1. Cu2FeO4 (space group Imma): hybrid DFT (HSE06) calculated energy band gap 1.49 eV
2. TlCuPu2S4 (space group Cmcm): hybrid DFT (HSE06) calculated energy band gap 1.55 eV
3. Sc4IrPd2Zn (space group R-3m): DFT (r2SCAN) avg. Bader charge (Sc) 1.58 e, avg. Bader charge (Ir) -2.17 e, avg. Bader charge (Pd) -1.59 e, avg. Bader charge (Zn) -0.98 e
4. La3Mg2Pd4 (space group C2/m): DFT (r2SCAN) avg. Bader charge (La) 1.36 e, avg. Bader charge (Mg) 1.36 e, avg. Bader charge (Pd) -1.70 e
5. UCl3F (space group C2/m): r2SCAN+rVV10 shifted to the HSE06 gap refractive index in the long-wavelength limit 1.87, electronic part of the relative permittivity (ε_el) 3.52, n(589 nm) 1.92, long-wavelength Δn 0.117, birefringence at a wavelength of 589 nm 0.133, Abbe number 23
6. CuAu3Zn8 (space group Fmmm): DFT (r2SCAN) bulk resistivity times mean free path along the axis where the product is largest 11.7 ×10⁻¹⁶ Ω m²
7. Ba2Mg4GaGe3 (space group P-4m2): DFT (r2SCAN) absolute value of the nuclear quadrupole coupling constant of gallium 52.5 MHz, highest nuclear quadrupole resonance frequency of gallium 26.3 MHz
8. V5GeB2 (space group I4/mcm): DFT (r2SCAN) K_0 230 GPa